Q: What does HSE06 hybrid DFT give for a (101) slab of CoIn₂ (about 8 Å thick, with iridium in place of the outermost cobalt)?
A: The net magnetization is 0.32 μB per atom.

Task: estimate the WC result for orthorhombic Mg₂Cd₂HgTe₅(100) surface (space group No. 44) (6.9 Å thick film).
Answer: electron affinity 3.69 eV

Q: What does MN15-L give for the point defect Cd(In) in tetragonal ordered ZrIn₀.₅Al₀.₅ (space group No. 119) (20% Cd doping)?
A: The electronic density of states near the Fermi level (within about 0.4 eV) is 0.651 states/eV per atom.

Task: estimate the mBEEF result for hexagonal VMo₂CrN₄ (space group No. 187) (remark: doubtful: it includes the strain energy of another functional's geometry).
Answer: ΔEf -0.55 eV atom⁻¹

Task: estimate the r2SCAN meta-GGA result for the point defect Va(Ca)× (5-fold site) in orthorhombic Ca₃NbN₃ (space group No. 63) (28 atoms/cell).
Answer: average outward relaxation of the first-neighbor shell around the defect 0.148 Å and max. displacement of host atoms 0.227 Å

Task: estimate the DFT-LDA result for orthorhombic BiInSe₃ (space group No. 62).
Answer: hole eff. mass (directional harmonic avg.) 0.918 mₑ

Q: What does HSEsol give for Cd5ZnSTe5 (space group P3m1)?
A: The calculated largest eigenvalue gap in the neighborhood of the Fermi level is 1.127 eV and the calculated ε(lowest unoccupied) − ε(highest occupied) is 1.127 eV.

Task: estimate the GGA-PBEsol result for monoclinic Y₆SiAs₂Se₃ (space group No. 12).
Answer: electronic density of states near the Fermi level (within about 0.4 eV) 0.281 states/eV per atom

Task: estimate the r²SCAN+rVV10 result for a two-dimensional (2D) nanosheet of brucite-type H₂CoO₂ (1L).
Answer: electronic density of states near the Fermi level (within about 0.2 eV) 0.982 states/eV per atom, spin polarisation near the Fermi level -100 % and maximum atom-resolved spin moment 2.708 μB

Q: What does SevenNet-0 (machine-learned potential) give for trigonal Y₂RhZn₆ (space group No. 164) (remark: without LO-TO splitting)?
A: The maximum zone-center phonon frequency (no LO-TO splitting) is 201 1/cm.

Task: estimate the r2SCAN meta-GGA result for the point defect Sn(Ta) (next to 12 Co and 4 Ta) in tetragonal TiTa₃Co₈ (space group No. 115) (on 1 of 6 sublattice sites).
Answer: electronic density of states near the Fermi level (within about 0.4 eV) 1.032 states/eV per atom, spin polarisation near the Fermi level -6.91 %, net μ_spin per cell 21.28 μB and maximum atom-resolved spin moment 1.537 μB

Task: estimate the HSEsol result for hexagonal LaHBr₂ (space group No. 194).
Answer: calculated electronic band gap 4.88 eV

Task: estimate the GGA-PBEsol result for tetragonal TaNb₂Ge₂ (space group No. 127).
Answer: ΔEf -0.47 eV atom⁻¹

Q: What does DFT-LDA give for Sc4Zr5 (space group I4/mmm)?
A: The electronic density of states near the Fermi level (within about 0.2 eV) is 1.433 states/eV per atom.

Q: What does HSE06 hybrid DFT give for the point defect Ge(P) in a sheet of CaPS₃ (on 1 of 6 sublattice sites) (remark: doubtful: the cell's symmetry or starting geometry may have kept it from a lower structure)?
A: The mean distance between the dopant and its 4 nearest neighbours is 2.262 Å.

Q: What does r²SCAN+D3(BJ) give for rhombohedral K₂TlGaF₆ (space group No. 148)?
A: The calculated largest eigenvalue gap in the neighborhood of the Fermi level is 5.218 eV and the calculated ε(lowest unoccupied) − ε(highest occupied) is 5.218 eV.